Al–CH3CH(CH2)CH3 bond scission in adsorbed Al(CH3CH(CH2)CH3)2(EtCp) giving Al(CH3CH(CH2)CH3)(EtCp)* + CH3CH(CH2)CH3* on NiAl(100) with Al termination | harmonic transition-state theory on RPBE//rev-vdW-DF2 (remark: a bond is so stretched that an adsorbate may be little more than its pieces; an adsorbate's ring lies on the surface, and has nearly left its metal; no saddle was found on the path) | 200 °C forward rate constant, log10(k/s⁻¹) 12.9 | 300 °C forward rate constant, log10(k/s⁻¹) 13.1 | 400 °C forward rate constant, log10(k/s⁻¹) 13.1